DFT results

Crystal; Case; Theory; Result
Hf₀.₅Zr₀.₅O₂ in the centrosymmetric, antipolar orthorhombic Pbca structure; polar-phase (011) in-plane lattice, ε∥ = -1%, this phase in its lowest-energy epitaxial orientation, single quasirandom Hf₁₆Zr₁₆O₆₄ supercell; r²SCAN+rVV10; "mean Bader charge of Hf 2.73 e; mean Bader charge of Zr 2.69 e; mean Bader charge of O -1.35 e"
antipolar orthorhombic (Pbca) HfO2 with C on 3.12% of the anion sites and compensating vacancies on 3.12% of the O sites; stress-free, Hf32C2O60 cell; r²SCAN+rVV10; "mean Bader charge of Hf 2.69 e; mean Bader charge of O -1.37 e; mean Bader charge of C -2.00 e"
N-doped Pca2₁ Hf₀.₅Zr₀.₅O₂ with N substituting on 3.12% of the anion sublattice and compensating O vacancies on 1.56% of O sites; polar-phase (001) in-plane lattice, ε∥ = -2%, this phase in its lowest-energy epitaxial orientation, single quasirandom Hf₁₆Zr₁₆O₆₁N₂ supercell; r²SCAN+rVV10; "mean Bader charge of Hf 2.72 e; mean Bader charge of Zr 2.67 e; mean Bader charge of O -1.36 e; mean Bader charge of N -1.71 e"
antipolar orthorhombic (Pbca) HfO2 with uncompensated vacancies on 3.12% of the O sites; clamped to the polar phase's (111) plane at 0% biaxial strain, in its own lowest orientation, Hf32O62 cell; r²SCAN+rVV10; "mean Bader charge of Hf 2.65 e; mean Bader charge of O -1.37 e"